At the optB88-vdW level, a (100) slab of calcium silver tin sulfide (CaAg2SnS4) (I-42m) (t_film = 12.2 Å) shows an electron affinity of 4.5 eV.